First-principles data

We ran HSE06 hybrid DFT on rutile-type ZrO2 (P42/mnm) and found that its calculated band gap E_g is 5.25 eV. Measurements on ZrO2 (phase not stated) find a band gap of 5.8 eV (indirect).
We ran HSE06 hybrid DFT on Mg₂BN₂Cl (P6₃/mmc) and found that its calculated band gap E_g is 4.36 eV.
We ran r2SCANh on Na2InSbS4 (R-3m) and found that its calculated band gap E_g is 1.79 eV.
We ran r2SCAN+rVV10 on Ge₃TeSe₂ (P3m1) and found that its calculated band gap E_g is 0.53 eV.
When Cs2CaTe2 (Cmc21) is calculated with HSE06 hybrid DFT, the calculated band gap E_g is 3.02 eV.
When AcBi₂ (Cmcm) is calculated with r2SCAN+rVV10, the calculated band gap E_g is 0.00 eV.
When (NO)(AsF₆) (I2₁3) is calculated with HSE06 hybrid DFT, the calculated band gap E_g is 5.08 eV.
We ran HSE06 hybrid DFT on YAsO₃ (C2/c) and found that its calculated band gap E_g is 4.45 eV.
We ran r2SCAN meta-GGA on ZnGe8S (Imm2) and found that its calculated band gap E_g is 0.44 eV.
We ran HSE06 hybrid DFT on Mg₂OsH₆ (Fm3̄m) and found that its calculated band gap E_g is 4.66 eV.
When Mo7N8 (P2/m) is calculated with r2SCAN meta-GGA, the calculated band gap E_g is 0.00 eV.
When Ba2AuP (Fm-3m) is calculated with r2SCAN meta-GGA, the calculated band gap E_g is 0.89 eV.
We ran HSE06 hybrid DFT on CsCdAs (P6₃/mmc) and found that its calculated band gap E_g is 0.55 eV.
We ran HSE06 hybrid DFT on spinel CoRh₂S₄ and found that its calculated band gap E_g is 1.37 eV.
When Rb₃K₃BaHfNb₆O₂₁ (P1) is calculated with DD-r2SCANH with spin-orbit coupling, the calculated band gap E_g is 4.39 eV.
When Cs₄Cd₂GeSiTe₈ (P4̄2m) is calculated with HSE06 hybrid DFT, the calculated band gap E_g is 1.64 eV.
We ran HSE06 hybrid DFT on ZnMnS₂ (Pmc2₁) and found that its calculated band gap E_g is 3.53 eV.
When Ga₄O₃(AsO₄)₂ (P1) is calculated with HSE06 hybrid DFT, the calculated band gap E_g is 3.88 eV.
We ran HSE06 hybrid DFT on NF3 (I-43m) and found that its calculated band gap E_g is 8.79 eV.
When Sb₄SeS₅ (Pmn2₁) is calculated with TASK, the calculated band gap E_g is 1.72 eV.
We ran r2SCAN meta-GGA on LiAl₃GeSb₂ (P3m1) and found that its calculated band gap E_g is 0.96 eV.
We ran r2SCAN+U on NbMoO₄ (Pbcn) and found that its calculated band gap E_g is 1.85 eV.
When Au2O3 (Fdd2) is calculated with r2SCANh, the calculated band gap E_g is 2.21 eV.
We ran DD-r2SCANH with spin-orbit coupling on WO3 (R3c) and found that its calculated band gap E_g is 3.89 eV. In experiments on WO3 (P21/c), the band gap is 2.7 eV (n-type).
We ran r2SCANh on Cs₂LuGaO₄ (P1) and found that its calculated band gap E_g is 3.69 eV.
When Cs₂TiTe₃ (Cmcm) is calculated with r2SCAN+rVV10, the calculated band gap E_g is 0.67 eV.
When AuGe4P3 (P-43m) is calculated with HSE06 hybrid DFT, the calculated band gap E_g is 0.00 eV.
We ran G0W0 with spin-orbit coupling on MgMo₂O₇ (P2₁/c) and found that its calculated band gap E_g is 6.68 eV.
When Zn₆(BF₄)₂As₃F (P31m) is calculated with r2SCAN+rVV10, the calculated band gap E_g is 1.12 eV.
We ran r2SCAN meta-GGA on WCoB (Pnma) and found that its calculated band gap E_g is 0.00 eV.
When Ba₂Al₃BS₈ (Pm) is calculated with HSE06 hybrid DFT, the calculated band gap E_g is 4.40 eV.
When Tl₂Hg₂ZnS₄ (C2/c) is calculated with HSE06 hybrid DFT, the calculated band gap E_g is 2.42 eV.